DFT results

PBEsol+U run on orthorhombic AgCoF₄ (010) surface (Cmmm), slab thickness = 3.6 Å (remark: not the ground state) finished: net magnetization = 0.67 μB per atom
HSE run on tetragonal NNi₆Zn₂ (P4/mmm), point defect In_Zn, 1/8 substitution finished: average DOS within approximately ±0.4 eV of the Fermi level = 0.410 states/eV per atom
r²SCAN run on orthorhombic In₄P₃Sb (Pmm2), point defect In_Sb (q = 0), 32-atom host supercell finished: mean outward displacement of first-shell atoms from the defect site = -0.031 Å, largest displacement of a host atom = 0.369 Å
r²SCAN run on CoTi, slab model of the (001) surface, film thickness ~8 Å finished: average DOS within approximately ±0.2 eV of the Fermi level = 0.799 states/eV per atom
vdW-DF-cx run on CaLa3Pt2 (Pmc21), (110) surface, 4.3 Å film finished: average DOS within approximately ±0.2 eV of the Fermi level = 0.957 states/eV per atom
GGA-PBEsol run on tetragonal CuPt₅ (P4/mmm) finished: average DOS within approximately ±0.4 eV of the Fermi level = 1.326 states/eV per atom
GGA-PBEsol run on UPd2Al3 (P6/mmm), neutral Pd-on-U antisite, 36-atom cell (remark: not the ground state) finished: mean outward displacement of first-shell atoms from the defect site = -0.023 Å, largest displacement of a host atom = 0.119 Å
r²SCAN+rVV10 run on trigonal Ge₃NiPt₂Ti₃ (P3m1) finished: formation energy = -0.88 eV per atom
r²SCAN+SOC run on orthorhombic Hf₂MoN₂Ti (Amm2), point defect B_N (next to 4 Hf, 1 Mo and 1 Ti), 1/8 substitution finished: average DOS within approximately ±0.4 eV of the Fermi level = 0.497 states/eV per atom
r²SCAN run on orthorhombic InLa₂Pt₃Si₄ (C222), point defect As_Si (site 3 of 3), 1/12 substitution finished: average DOS within approximately ±0.4 eV of the Fermi level = 0.286 states/eV per atom
rVV10 run on NpOI (P4/nmm), sheet, 3 layers finished: net magnetization = 1.33 μB per atom
HSE run on rhombohedral AgIr₃Sc₄ (112̄0) surface (R3̄m), slab thickness = 11.4 Å (remark: doubtful: it includes the strain energy of another functional's geometry) finished: surface energy per unit area = 1.62 J/m²
GGA-PBEsol run on triclinic Au₄GeO₆Si (P1) finished: mean atomic volume = 14.5 Å³/atom
GGA-PBEsol run on tetragonal BrCs₂HfI₅ (I4mm), point defect I_Hf (q = 0), 36-atom host supercell finished: mean outward displacement of first-shell atoms from the defect site = 0.195 Å, largest displacement of a host atom = 0.435 Å
mBEEF run on cubic LiO₁₂Sr₄Ta₃ (Im3̄m) finished: mean atomic volume = 13.1 Å³/atom
r²SCAN+SOC run on tetragonal Ir₄Nb₅Pd (101) surface (P4/mmm), slab thickness = 11.2 Å finished: average DOS within approximately ±0.2 eV of the Fermi level = 0.796 states/eV per atom
MACE-MPA-0+D3(BJ) (machine-learned potential) run on orthorhombic O₄SeTe (Pmc2₁) (remark: doubtful: it relaxed to a cell whose proportions differ from the given one's by over 8%) finished: formation energy = -1.06 eV per atom
LDA run on monoclinic Pb₄S₅Sn (110) surface (C2/m), slab thickness = 7.8 Å finished: IP = 5.05 eV
HSE run on tetragonal CaGa₂PdPt (I4̄m2), point defect Al_Ga, 1/10 substitution (remark: doubtful: it includes the strain energy of another functional's geometry) finished: substitutional energy = -0.19 eV
r²SCAN run on hexagonal AsLi₆Sb (112̄0) surface (P6̄m2), slab thickness = 4.5 Å finished: IP = 3.47 eV
GGA-PBEsol run on orthorhombic CaCu₂O₃ (Pmmn), point defect Co_Ca, 1/8 substitution (remark: doubtful) finished: net spin magnetisation per cell = 2.811 μ_B
r²SCAN+SOC run on rhombohedral CoGeSiZr (R3m) finished: average DOS within approximately ±0.4 eV of the Fermi level = 0.531 states/eV per atom
HSE run on rhombohedral GeN₈Si₂Sn₃ (R3m), point defect P_N (next to 2 Si and 2 Sn), 1/16 substitution finished: calculated largest eigenvalue gap in the neighborhood of the Fermi level = 0.656 eV, calculated occupied-unoccupied gap = 0.656 eV
GGA-PBEsol run on hexagonal BiPt₂Sn (P6̄m2) finished: formation energy = -0.40 eV per atom